Compound & System & Method & Length of the Si–Ge bond to the leaving group [Å] & Modulus of the imaginary frequency ω$_{i}$ [cm^-1] \\
\hline
the second transition state in the aqueous cleavage of the Si-Ge bond of Si(GeH3)(OH)2-GeH3 (a cluster model of SiGe) by OH⁻ & 2 further explicit waters, etchant at 1 mol/L, associative path; at this point: Si-Ge breaks & B3LYP-D4/C-PCM & 2.949 & 85 \\